DFT results

According to LDA, monoclinic Si2CO6 (#5) (-1% (001) biaxial strain) has an a of 7.398 Å, a unit-cell parameter b of 4.754 Å, a unit-cell parameter c of 5.073 Å, a mass per unit volume of 3.057 g cm⁻³, a mean nearest-neighbour (NN) spacing of 1.478 Å and a shortest O–X distance (X in the first shell) of 1.375 Å.

At the PBEsol level, tetragonal Li2VSe2 (#115) (↑↓↑↓ spin stacking of (001) planes) shows a mean atomic volume of 21 Å³/atom.